Calculated properties

RbKSi$_{2}$O$_{5}$ (P2$_{1}$/c)
functional: DFT-r2SCAN
number of 2p electrons per oxygen atom in filled states: 5.2
VBM-referenced center of mass of the occupied O 2p partial DOS: -2.31 eV

BaCdSb$_{2}$ (I4/mmm)
functional: r2SCAN+rVV10
number of 5p electrons per antimony atom in filled states: 4.2
DOS-weighted average of E − E$_{F}$ over occupied Sb 5p states: -2.14 eV